{"formula": "Sr2LaTaAs4", "sg": "No. 12", "xc": "PET-OMat-S (machine-learned potential)", "volume [Å³ per atom]": 26.7}
{"formula": "1T-titanium disulfide", "case": "substitutional antimony impurity at the sulfur site (Sb_S), (0001)-oriented, in-plane biaxial strain of +1.5%, 1 of 18 sites doped", "xc": "PBE", "density of states within about 0.4 eV of the Fermi level [states/eV per atom]": 0.373}
{"formula": "3C-SiC", "sg": "F-43m", "case": "neutral Si vacancy, 54-atom cell, Si-rich", "xc": "PET-OMat-S (machine-learned potential)", "formation energy [eV]": 7.61}
{"formula": "Ga2SeS", "sg": "P-3m1", "case": "sheet, 1 layer", "xc": "HSE06@PBE", "remark": "doubtful", "electron affinity [eV]": 3.30}
{"formula": "yttrium orthoaluminate (YAlO3)", "sg": "No. 74", "case": "substitutional zirconium impurity at the yttrium site (Zr_Y), 1 out of 8", "xc": "PBEsol", "remark": "doubtful", "largest spin moment on one atom [μB]": 0.330}
{"formula": "Cd2Zn3SeTe4", "sg": "Cm", "case": "neutral Zn-on-Te antisite (site 4 of 4), 30-atom cell", "xc": "PBEsol", "mean outward shift of the defect site's first shell of neighbours [Å]": -0.059, "largest shift of a host atom [Å]": 0.150}
{"formula": "alpha-GeSe", "sg": "Pnma", "case": "sheet, 5 layers", "xc": "rev-vdW-DF2", "cleavage energy [J/m²]": 0.50}
{"formula": "La3YAl4O12", "sg": "No. 229", "xc": "PBEsol", "remark": "doubtful", "hole mass (harmonic mean over directions) [m_e]": 0.838}
{"formula": "TiGeSb", "sg": "P4/nmm", "case": "(100) surface, 9.2 Å film", "xc": "LDA", "calculated band gap [eV]": 0.00}
{"formula": "ordered Sb2S1.5Te1.5", "sg": "No. 8", "case": "free-standing 2D crystal, number of layers: 2", "xc": "vdW-DF-C09", "remark": "doubtful", "electron affinity [eV]": 4.32}
{"formula": "Al2BP3", "sg": "No. 156", "case": "substitutional selenium impurity at the phosphorus site (Se_P) (next to 4 Al), with 16.7% selenium", "xc": "r2SCAN", "lattice constant a [Å]": 3.610, "lattice constant c [Å]": 9.416, "mean distance from the doped site to its 4 nearest neighbours [Å]": 2.473, "change in volume per atom [%]": 0.765}
{"formula": "rock-salt TiN", "sg": "Fm-3m", "xc": "PBEsol", "density of states within about 0.4 eV of the Fermi level [states/eV per atom]": 0.398}
{"formula": "fluorite-type nickel disilicide", "case": "(111) face, slab thickness = 9.3 Å", "xc": "LDA", "work function [eV]": 4.64, "experiment": "NiSi2 (Fm-3m): work function = 5.03 eV"}
{"formula": "LaScGe2Si2", "sg": "No. 3", "xc": "PBE", "volume [Å³ per atom]": 21.0}
{"formula": "Na3Ta2SbO9", "sg": "No. 164", "xc": "LDA", "volume [Å³ per atom]": 12.0}
{"formula": "Co2NiCl5Br", "sg": "No. 8", "xc": "rev-vdW-DF2", "formation energy [eV per atom]": -0.67}
{"formula": "WGeSi", "case": "(001)-oriented film, ~12 Å slab cut parallel to the {110} planes of the tetragonal parent structure", "xc": "r2SCAN", "density of states within about 0.2 eV of the Fermi level [states/eV per atom]": 0.561}
{"formula": "RuCoNi", "sg": "No. 11", "case": "(010) face, slab thickness = 5.1 Å", "xc": "PBEsol", "mean distance to the nearest neighbour [Å]": 2.392, "distance between the film's outermost nuclei [Å]": 3.591, "shortest distance between two atoms [Å]": 2.378}
{"formula": "HfTa2Si6", "sg": "C222", "xc": "PBEsol", "formation energy [eV per atom]": -0.59}
{"formula": "Mo2SSe2Te", "sg": "No. 156", "case": "substitutional bismuth impurity at the tellurium site (Bi_Te), 1 out of 4", "xc": "PBE+D3(BJ)", "lattice constant a [Å]": 3.302, "lattice constant c [Å]": 12.76, "mean distance from the doped site to its 3 nearest neighbours [Å]": 2.878, "change in volume per atom [%]": 0.251}
{"formula": "LiNbO3-type zinc metastannate", "xc": "PBEsol", "highest zone-centre vibration of the computed cell [cm⁻¹]": 667.7}
{"formula": "monoclinic HfO2", "sg": "P21/c", "case": "neutral O vacancy (3-fold site), 24-atom cell, Hf-rich", "xc": "PBEsol", "remark": "doubtful: it includes the strain energy of another functional's geometry", "formation energy [eV]": 1.21}
{"formula": "SnSSe", "sg": "No. 156", "case": "free-standing 2D crystal, number of layers: 2", "xc": "PBE0@PBE", "ionization energy [eV]": 6.82}
{"formula": "cubic gallium nitride", "case": "(110) face, slab thickness = 8.0 Å", "xc": "PET-OMat-S (machine-learned potential)", "surface energy [J/m²]": 1.74}
{"formula": "LaNiSi2", "sg": "No. 63", "case": "(001) face, slab thickness = 6.1 Å", "xc": "LDA", "work function [eV]": 3.97}
{"formula": "Ge2Sb4SeTe7", "sg": "No. 8", "xc": "r2SCAN+rVV10", "mean spacing of the layers [Å]": 13.91}
{"formula": "VHfS4", "sg": "No. 10", "xc": "PBE+D3(BJ)", "mean spacing of the layers [Å]": 5.582}
{"formula": "rock-salt zirconium nitride", "sg": "No. 225", "case": "substitutional niobium impurity at the zirconium site (Nb_Zr), with 25% niobium", "xc": "PBE", "density of states within about 0.4 eV of the Fermi level [states/eV per atom]": 0.411}
{"formula": "Mg3CdZn4O8", "sg": "No. 166", "xc": "PBEsol", "formation energy [eV per atom]": -1.84}
{"formula": "Cu2TeSe", "sg": "P3m1", "xc": "LDA", "lattice constant a [Å]": 3.947, "lattice constant c [Å]": 17.97}
{"formula": "silver (Ag)", "case": "(001)-oriented film, about 10 Å thick, with iron in place of the outermost silver", "xc": "PBEsol", "work function [eV]": 4.22}
{"formula": "CdZn4SSe4", "sg": "No. 44", "case": "(100) face, slab thickness = 8.0 Å", "xc": "RPBE", "electron affinity [eV]": 3.64}